DFT results

[r2SCAN+rVV10] CdLa2Si2 in P4/mbm: ρ = 5.92 g/cm^3, signed distance to the hull of all other phases (positive above) = -1 meV per atom, E_coh = 4.60 eV/atom, density of states at the Fermi level = 0.43 per eV per atom
[r2SCAN+rVV10] Sr4SeS3 in C2/m: ρ = 3.90 g/cm^3, signed distance to the hull of all other phases (positive above) = 5 meV per atom, E_coh = 4.92 eV/atom
[r2SCAN] AgLaO3 in Pnma: ρ = 6.87 g/cm^3, signed distance to the hull of all other phases (positive above) = 58 meV per atom, E_coh = 5.00 eV/atom
[r2SCAN+rVV10] SnGeO4 in P2/c: ρ = 6.82 g/cm^3, signed distance to the hull of all other phases (positive above) = 31 meV per atom, E_coh = 5.05 eV/atom